Simulation summary

DFT-PBEsol run on Zr2CS MAX phase finished: net moment = 0.00 μB per atom
r²SCAN+U run on BaTbCuO2(BO3) [P4bm] (remark: 4f moments left out) finished: net moment = 0.00 μB per atom
DFT-r2SCAN run on BaMg10Ag2 [Fmmm], (110)-oriented surface finished: work function = 3.35 eV
optB86b-vdW run on alpha-AuSe [C2/m] finished: energy of formation = -0.05 eV per atom [expt.: AuSe (α, C2/m): formation enthalpy -1.9 kcal/mol, or -0.0412 eV/atom (298 K)]
r²SCAN+U run on orthorhombic Gd2TiO5 finished: bulk modulus = 142 GPa
r²SCAN+rVV10 run on VSb3O7 [P-1], (-111) surface finished: ionization potential = 6.42 eV
r²SCAN+rVV10 run on stannite Ag2ZnSnS4 finished: energy of formation = -0.47 eV per atom
r²SCAN+rVV10 with independent particles and HSE06's gap run on CuMgInTe3 [Cm] finished: spread of the onset of absorption between polarisations = 0.21 eV, electronic permittivity by independent particles = 7.86, limiting solar efficiency of a film 500 nm thick = 28.9 %, absorption coefficient at 589 nm = 9.27 per μm
DFT-r2SCAN run on CaRhSi2 [Cmcm] finished: energy of formation = -0.78 eV per atom
r²SCAN, static, by perturbation theory run on ErBiCl6 [C2] finished: largest static d for like polarisations = 0.35 pm/V, powder-averaged static d = 0.22 pm/V
DFT-r2SCAN run on TaBSe [Cmcm] finished: energy of formation = -0.53 eV per atom
PBEsol, with HSE06's band energies run on AgZn2InTe4 [I-42m] finished: weighted electron mobility, the mobility times the density-of-states mass to the power 3/2 = 72 cm²/(V s), electron mobility along c, where the crystal is tetragonal, trigonal or hexagonal = 1900 cm²/(V s)
DFT-PBEsol run on Sr2NiSi [R3m], wavelength: 555, thickness: 200 finished: yellowness b* = 7, chroma C* = 7, share of sunlight that a flat surface absorbs = 42 %, transmittance of daylight through a film 200 nm thick = 0.00 %, width of the hyperbolic range of photon energy = 0.00 eV, contrast of the reflectance between polarisations at 555 nm = 34 points
DFT-r2SCAN run on Mg2CdZnS4 [I-42m] finished: volume = 22.5 Å³ per atom
DFT-r2SCAN run on BaPt2 [Fd-3m], (100)-oriented surface finished: work function = 2.84 eV
r²SCAN+rVV10 run on cubic CaF2 finished: theoretical Kane energy of the transition across the least direct gap = 7.93 eV, theoretical height of the onset of absorption above the band gap = 0.27 eV
DFT-r2SCAN run on V2P [Pnma] finished: volume = 12.5 Å³ per atom
DFT-r2SCAN run on NaInCl3 [R3], (10-14) surface finished: surface energy = 0.17 J/m²
DFT-PBEsol run on NbWB [Cmcm] finished: net moment = 0.00 μB per atom
r²SCAN+rVV10 run on AgMg2GaSe4 [Pmn21] finished: net moment = 0.00 μB per atom
DFT-r2SCAN run on La3MgO [Pm-3m] finished: phonon-limited resistivity at 300 K along the best direction in r2SCAN, with any correction for spin-orbit coupling = 26.02 μΩ cm
DFT-r2SCAN run on TbPd2Cu3 [P6/mmm], (10-10)-oriented surface finished: surface energy = 1.61 J/m²
DFT-PBEsol run on ilmenite-type ZnGeO3 [R-3] finished: density = 6.24 g/cm³, energy above competing phases = 15 meV/atom
r²SCAN+U run on columbite-type NiV2O6, (310)-oriented surface finished: surface energy = 0.80 J/m²